Calculated properties

* amorphous InGaZnO4 (cooled at 270 K/ps), In atom (with a share of the trapped electrons; neighbours O at 2.12, 2.23, 2.38 and 2.51 Å; nearest metal Zn at 2.80 Å; 2.46 Å from the defect) at interstitial H (charge -1; as a hydroxyl; nearest metals Ga at 2.4 Å, In at 2.5 Å, Zn at 2.6 Å, In at 2.7 Å and Zn at 2.7 Å): HSE06 on r2SCAN geometries (remark: such values missed their lab check, which had only other elements; a learned potential made the glass; it may ionize in a larger cell; metals trap two of the electrons, and in HSE06 such forms are almost never as stable as charge +1; includes a lasting rearrangement of the glass) ¹¹⁵In C_Q -352 MHz, η$_{Q}$ 0.38